crystal & theory & d(F–H) at the transition state for the bond being cleaved [Å] & imaginary frequency of the transition state (magnitude, rigid slab) [1/cm] & net adsorbate charge at the transition state from Bader analysis [e] & ZPE correction to E$_{a}$,fwd [eV] \\
\hline
dissociation of adsorbed HF into adsorbed F and H on Co(0001) & rev-vdW-DF2 & 1.33 & 990 & -0.51 & -0.14 \\